Calculated properties

According to r2SCAN+rVV10, Au1 In2 Ni1 [P-3m1] has a modulus of rigidity (G) of 28 GPa and a Young's modulus of elasticity of 78 GPa.

At the r²SCAN level, NaSmTe2 [R-3m] shows a modulus of rigidity (G) of 20 GPa and a Young's modulus of elasticity of 49 GPa.

According to r2SCAN+U, In2 O7 V2 [Fd-3m] has a modulus of rigidity (G) of 66 GPa and a Young's modulus of elasticity of 179 GPa.

At the r²SCAN level, Ba3 Nb2 O18 P4 [P-1] shows a modulus of rigidity (G) of 25 GPa and a Young's modulus of elasticity of 65 GPa.

According to r2SCAN+rVV10, Cu2 Sn1 Te3 [Imm2] has a modulus of rigidity (G) of 23 GPa and a Young's modulus of elasticity of 61 GPa.

At the r²SCAN level, Ti7Ta8CoC16 [P-1] shows a modulus of rigidity (G) of 211 GPa and a Young's modulus of elasticity of 510 GPa.

At the r²SCAN level, Be1 Mg1 P4 Sn2 [I-4] shows a modulus of rigidity (G) of 39 GPa and a Young's modulus of elasticity of 99 GPa.

According to r²SCAN, BaSr3Zr4O12 [P4/mmm] has a modulus of rigidity (G) of 96 GPa and a Young's modulus of elasticity of 242 GPa.